## P diffusion along the bcc Mo Σ5[001](310) STGB
RPBE results
remark: the same calculation in r2SCAN missed its lab check
solute segregation energy from the preferred site in bulk molybdenum (negative for binding): -1.56 eV

## Mg diffusion along the coincidence interface of Mo(001) with TiN(001), periodic interface cell with 8:9 surface cells, 45° between the lattices, TiN strain -0.7% × -0.7%
DFT-r2SCAN results
remark: this method missed its lab check; an idealized interface
solute segregation energy from the preferred site in bulk molybdenum (negative for binding): -0.78 eV